Calculations on double perovskite Ba2FeMoO6 in Fm-3m ((110) biaxial strain, ε_∥ = -2.4%, ε_⊥ = 0) with MACE-MPA-0 (machine-learned potential) yield a strain energy per atom of 15.28 meV/atom and a ⟨σ_∥⟩ (tension positive) of -7.963 GPa.
With SevenNet-0 (machine-learned potential), we obtain for Ag4Tl4S6TeSe in P1 (+1.2% uniaxial strain along [001]) a strain energy per atom of 0.212 meV/atom and an applied uniaxial stress (σ > 0 for tension) of 0.205 GPa.
With DFT (PBEsol), we obtain for Ba2Zn2GeSn in P-6m2 (under uniaxial strain of -1.5% in the [0001] direction) (remark: doubtful) a strain energy per atom of 1.297 meV/atom.
Calculations on UAs2 in Pnma (+1.2% biaxial strain in the (100) plane) with SevenNet-0 (machine-learned potential) yield a strain energy per atom of 2.154 meV/atom and a ⟨σ_∥⟩ (tension positive) of 1.321 GPa.
With Tersoff (force field), we obtain for 21R-SiC (+6.75% shear deformation between [1-100] and [11-20]) a strain energy per atom of 26.46 meV/atom and a τ_shear of 12.04 GPa.
With SevenNet-0 (machine-learned potential), we obtain for Zr3IrCoNiAl3 in P-6 (+2.4% biaxial strain in the (0001) plane) a strain energy per atom of 2.094 meV/atom and a ⟨σ_∥⟩ (tension positive) of 0.918 GPa.
Calculations on stannite-type Cu2HgGeS4 ((100) plane strained biaxially by -1%) with r2SCAN+D3(BJ)-ATM+SOC yield a strain energy per atom of 1.009 meV/atom and a ⟨σ_∥⟩ (tension positive) of -0.824 GPa.
With rigid-ion Morse (force field), we obtain for Sr4Sn3O10 in I4/mmm (+0.8% biaxial strain in the (100) plane) a strain energy per atom of 1.523 meV/atom and a ⟨σ_∥⟩ (tension positive) of 2.122 GPa.
Calculations on Pb5SnSe6 in P-3m1 (+1% uniaxial strain along [0001]) with GFN1-xTB (tight binding) yield a strain energy per atom of 0.407 meV/atom and an applied uniaxial stress (σ > 0 for tension) of 0.515 GPa.
With r2SCAN meta-GGA, we obtain for Hg4ZnSeTe4 in R3m (+0.5% uniaxial strain along [0001]) a strain energy per atom of 0.099 meV/atom and an applied uniaxial stress (σ > 0 for tension) of 0.275 GPa.
Calculations on Ir2AgCu3Al2 in R3m (+2% biaxial strain in the (0001) plane) with PET-MAD-S 1.6 (machine-learned potential) yield a strain energy per atom of 11.45 meV/atom and a ⟨σ_∥⟩ (tension positive) of 6.725 GPa.
With EAM (force field), we obtain for TiCoNi2 intermetallic in P4/mmm ((001) biaxial strain, ε_∥ = +2%, ε_⊥ = 0) a strain energy per atom of 8.433 meV/atom and a ⟨σ_∥⟩ (tension positive) of 5.098 GPa.
Calculations on LaCoGe (lanthanum cobalt germanide) in P4/nmm ((001) plane strained biaxially by -0.75%) with SevenNet-l3i5 (machine-learned potential) yield a strain energy per atom of 0.708 meV/atom and a ⟨σ_∥⟩ (tension positive) of -0.707 GPa.
Calculations on YFeIrSi2 (yttrium iron iridium silicide) in I-4m2 ((001) biaxial strain, ε_∥ = +2%, ε_⊥ = 0) with MACE-MPA-0 (machine-learned potential) yield a strain energy per atom of 13.32 meV/atom and a ⟨σ_∥⟩ (tension positive) of 6.335 GPa.
Calculations on HfO2 in Pmn21 (+1.12% shear strain between [100] and [010]) with DFT-LDA yield a strain energy per atom of 0.443 meV/atom and a τ_shear of 1.177 GPa.
With DFT (PBEsol), we obtain for SnGe4S3Te2 in R3m (+0.8% biaxial strain in the (0001) plane) a strain energy per atom of 0.823 meV/atom and a ⟨σ_∥⟩ (tension positive) of 0.792 GPa.
Calculations on Sr2Ag2PSb in P-6m2 ((10-10) plane strained biaxially by +4.5%) with PET-OMAD-S (machine-learned potential) yield a strain energy per atom of 28.02 meV/atom and a ⟨σ_∥⟩ (tension positive) of 3.556 GPa.
Calculations on NiAs-type BaO in P63/mmc (-1.6% biaxial strain in the (11-20) plane) with CHGNet 0.3.0+D3(BJ) (machine-learned potential) yield a strain energy per atom of 3.391 meV/atom and a ⟨σ_∥⟩ (tension positive) of -1.643 GPa.
With DFT (PBEsol), we obtain for η-AuSn4 in Ccce (under uniaxial strain of +1% in the [010] direction) (remark: doubtful) a strain energy per atom of 0.252 meV/atom.
Calculations on In5GaSb5As in P3m1 ((0001) plane strained biaxially by -0.75%) with r2SCAN meta-GGA yield a strain energy per atom of 1.191 meV/atom and a ⟨σ_∥⟩ (tension positive) of -0.762 GPa.
With PET-OMAD-S (machine-learned potential), we obtain for β-ZrSi in Cmcm (under uniaxial strain of +0.75% in the [100] direction) a strain energy per atom of 0.443 meV/atom and an applied uniaxial stress (σ > 0 for tension) of 1.105 GPa.
Calculations on MgHg3S4 in R3m (+3% biaxial strain in the (11-20) plane) with DFT (PBEsol) yield a strain energy per atom of 11.54 meV/atom and a ⟨σ_∥⟩ (tension positive) of 2.548 GPa.
Calculations on Lu4CuIn3 intermetallic in P4/mmm ((001) plane strained biaxially by +0.8%) with PET-MAD-S 1.6 (machine-learned potential) yield a strain energy per atom of 0.895 meV/atom and a ⟨σ_∥⟩ (tension positive) of 0.765 GPa.
With DFT (PBEsol), we obtain for 3R-LaCuO2 ((10-10) biaxial strain, ε_∥ = +1.6%, ε_⊥ = 0) a strain energy per atom of 6.764 meV/atom and a ⟨σ_∥⟩ (tension positive) of 3.948 GPa.